Computed values

According to r2SCAN+rVV10, GeCl4 adsorbate on the (101) surface of α-cristobalite SiO2 with a single silanol coverage of 4.9 per nm² (coverage 0.61 per nm², intact) has a surface distortion energy of 0.00 eV, an energy cost of distorting the adsorbate from its free geometry to its adsorbed geometry of 0.00 eV, an adsorbate-surface interaction energy E_int at the adsorbed geometry of -0.44 eV, a nonlocal dispersion contribution to the adsorption energy of -0.28 eV, an adsorption-induced change in zero-point energy of 0.01 eV and a highest-frequency harmonic mode of the adsorbate of 449 cm^-1.